{"formula": "triclinic RhCd12As23", "sg": "No. 1", "xc": "r2SCAN+rVV10", "shear modulus G [GPa]": 20, "Young modulus [GPa]": 52}
{"formula": "triclinic PtCuGe24Si32P6", "sg": "No. 1", "xc": "r²SCAN", "shear modulus G [GPa]": 56, "Young modulus [GPa]": 139}
{"formula": "Ti3GeN", "sg": "Cmcm", "xc": "r2SCAN+rVV10", "shear modulus G [GPa]": 109, "Young modulus [GPa]": 273}
{"formula": "monoclinic BiScO4", "sg": "No. 13", "xc": "r²SCAN", "shear modulus G [GPa]": 69, "Young modulus [GPa]": 180}
{"formula": "IrAl3", "sg": "P63/mmc", "xc": "r²SCAN", "shear modulus G [GPa]": 63, "Young modulus [GPa]": 169}
{"formula": "orthorhombic RbInH2", "sg": "No. 63", "xc": "r2SCAN+rVV10", "shear modulus G [GPa]": 9, "Young modulus [GPa]": 23}
{"formula": "rhombohedral Sc3CrO6", "sg": "No. 148", "xc": "r²SCAN", "shear modulus G [GPa]": 87, "Young modulus [GPa]": 226}
{"formula": "orthorhombic Zr10In3Sb3", "sg": "No. 42", "xc": "r²SCAN", "shear modulus G [GPa]": 56, "Young modulus [GPa]": 144}
{"formula": "monoclinic Ag2In2TeSe3", "sg": "No. 5", "xc": "r²SCAN", "shear modulus G [GPa]": 14, "Young modulus [GPa]": 37}
{"formula": "tetragonal Ta4NiAl", "sg": "No. 124", "xc": "r²SCAN", "shear modulus G [GPa]": 117, "Young modulus [GPa]": 296}
{"formula": "tetragonal SrZn11", "sg": "No. 141", "xc": "r²SCAN", "shear modulus G [GPa]": 59, "Young modulus [GPa]": 143}
{"formula": "orthorhombic V20BeSi4C7", "sg": "No. 35", "xc": "r²SCAN", "shear modulus G [GPa]": 184, "Young modulus [GPa]": 442}
{"formula": "monoclinic Ti3NbO8", "sg": "No. 10", "xc": "r²SCAN", "shear modulus G [GPa]": 107, "Young modulus [GPa]": 276}
{"formula": "cubic ZrOS", "xc": "r2SCAN+rVV10", "shear modulus G [GPa]": 59, "Young modulus [GPa]": 157}
{"formula": "monoclinic AgRhTe4", "sg": "No. 10", "xc": "r2SCAN+rVV10", "shear modulus G [GPa]": 26, "Young modulus [GPa]": 65}
{"formula": "monoclinic Eu3(BO3)2", "sg": "No. 15", "xc": "r²SCAN", "shear modulus G [GPa]": 35, "Young modulus [GPa]": 91}